* rutile germania (P4₂/mnm), V_Ge, net magnetization 1 μB (q = -1), 2 μB (q = -2), metastable geometry for q = -1: r2SCAN (remark: may be a broken-symmetry spin state) mass-weighted displacement ΔQ between charge states -1 and -2 2.99 amu^½ Å, maximum ionic displacement between the -1 and -2 charge states 0.17 Å
* bare Ge(100), with buckled dimers (p(2×2)), P atom (in Cl2P; bonded to 2 Cl, and to Ge of the surface) of reacted PCl3 (split into Cl2P (on Ge) and Cl (on Ge)), coverage 0.78 per nm²: HSE06 ΔSCF on r2SCAN+rVV10 geometries (remark: not checked against measurements; other products may be lower; less sure, as electrons probably drifted into a level that the hole pulls down) P 2p3/2 binding energy shift relative to P bonded to 3 Cl in gas-phase PCl₃ -3.81 eV
* amorphous Ga-Zn oxide (Ga:Zn = 1:2), Zn atom (neighbours O at 1.94, 2.00, 2.05, 2.19 and 2.25 Å; nearest metal Ga at 2.75 Å; 4.49 Å from the defect) at an O vacancy (charge +1; the missing O was bonded to 2 Ga and 1 Zn; nearest metals Zn at 1.4 Å, Ga at 2.1 Å, Ga at 2.5 Å, Ga at 2.7 Å and Ga at 3.3 Å): r2SCAN (remark: not checked against measurements; a learned potential made the glass; the isotropic part lacks core polarization; this form is never the stable one in HSE06) isotropic value of the ⁶⁷Zn hyperfine A tensor 11.9 MHz, ⁶⁷Zn hyperfine coupling Axx (smallest-magnitude principal value) 11.1 MHz, intermediate-magnitude principal value of the ⁶⁷Zn hyperfine tensor 11.5 MHz, ⁶⁷Zn hyperfine coupling Azz (largest-magnitude principal value) 13.1 MHz
* complexation of [Ba(H₂O)₉]²⁺ by C₁₀H₁₂N₂O₈⁴⁻ in aqueous solution, forming [Ba(C₁₀H₁₂N₂O₈)(H₂O)₂]²⁻ and releasing 7 H₂O, ligand, in any protonation state: ethylenediaminetetraacetate: ωB97M-V/C-PCM//B3LYP-D4 with no outer waters (remark: the same calculation in ωB97M-V/SMD missed its lab check) lg K for complex formation at 25 °C 32.1
* hydroxylated α-Al₂O₃(0001), with 15.3 bridging OH per nm², reaction O-H* + (O)2Zr(NEtMe)2* → (O)3Zr(NEtMe)* + HNEtMe (later ligand exchange; following O-H* + Zr(NEtMe)4 → O-Zr(NEtMe)3* + HNEtMe and then O-H* + O-Zr(NEtMe)3* → (O)2Zr(NEtMe)2* + HNEtMe; the grafted Zr is bonded to two O and one OH of the surface), 1.37 nm² supercell: HSE06-D3(BJ)//r2SCAN+rVV10 (remark: r2SCAN+rVV10 missed its lab check on barriers) activation energy 0.11 eV, E(TS) − E(adsorbed products) 0.75 eV, largest energy rise from any state to any later state along the reaction coordinate, including product desorption 0.81 eV
* the aqueous oxidation of the Si-Si bond of Si(SiH3)F2-SiH3 (a cluster model of silicon) by H2O2, 6 further explicit waters, etchant at 1 mol/L, multistep oxidation: ωB97M-V/C-PCM//B3LYP-D4 (remark: this method missed its lab check; in ωB97M-V/SMD it lies below a neighboring minimum, so is no barrier from that side) relative Gibbs energy of TS1 (Si-O bond forming and H transfer, 25 °C, separated reactants taken as zero) 29.7 kJ mol⁻¹
* IrO2 (P42/mnm), Ar trapped at a vacancy of Ir: PBEsol on rescaled r2SCAN geometries (remark: not checked against measurements) log₁₀(N_vac/N_host) for a trapped Ar fraction of 0.5 at T = 100 °C -57.7, log₁₀(N_vac/N_host) for a trapped Ar fraction of 0.5 at T = 400 °C -32.3, log₁₀(N_vac/N_host) for a trapped Ar fraction of 0.5 at T = 800 °C -20.6
* amorphous In-Zn mixed oxide with a molar In-to-Zn ratio of 1:2, O atom (bonded to 1 In and 3 Zn; 3.31 Å from the defect) at interstitial H (charge -1; as a hydroxyl; nearest metals Zn at 2.3 Å, Zn at 2.5 Å, In at 2.6 Å, In at 2.6 Å and In at 2.8 Å): LAK on r2SCAN geometries (remark: such values missed their lab check; a learned potential made the glass; it may ionize in a larger cell; metals trap two of the electrons, and in HSE06 such forms are almost never as stable as charge +1; includes a lasting rearrangement of the glass) ¹⁷O quadrupole coupling constant (C_Q) 1.46 MHz
* an O vacancy with added H near the interface of monoclinic HfO2(001) on amorphous SiO2, 2.5 Å into the monoclinic HfO2 from interface 1: HSE06 (remark: one site in one model; the passivant doesn't stay bonded at the defect; its depth differs with its charge) M_tot (spin) for charge state +2 1 μ_B, minimum bond length at the H atom (H–O bond), charge state +2 0.965 Å, net atomic charge on the H atom from IAO population analysis, charge state +2 0.41 e, max. Hirshfeld spin per atom (Hf, q = +2) 0.31 μ_B
* hexagonal pentatitanium trisilicide (P6₃/mcm), migration of the carbon interstitial, slowest diffusion direction, parallel to the (001) plane: PBEsol + harmonic transition-state theory on rescaled r2SCAN geometries and vibrations (remark: not checked against measurements; a lower path may have been missed) log₁₀[D(100 °C)/(m² s⁻¹)] -57.4, log₁₀[D(400 °C)/(m² s⁻¹)] -34.3, log₁₀[D(800 °C)/(m² s⁻¹)] -23.6, diffusion activation energy Q (from the slope of the Arrhenius plot at 400 °C) 3.84 eV, log₁₀ of the diffusivity prefactor in m²/s at 400 °C -5.6
* CdF₂(111), reaction Cd(OCH3)* + F* + CH3OH(g) → Cd(OCH3)2* + HF(g) at a top Cd atom (originally bonded to 7 F), 1.50 nm² surface cell: r2SCAN+rVV10 (remark: not checked against measurements; a state may be metastable) energy change on ligand uptake 0.33 eV
* Al(CH₃)Cl₂ on Rh(100): rev-vdW-DF2 (remark: some starts fell apart, so it may be short-lived) ΔE_ZPE,ads 0.01 eV, net QTAIM charge on the adsorbate 0.23 e, ΔΦ upon adsorption (1 adsorbate per 1.16 nm²) -0.15 eV, wavenumber of the stiffest harmonic adsorbate mode 3024 cm⁻¹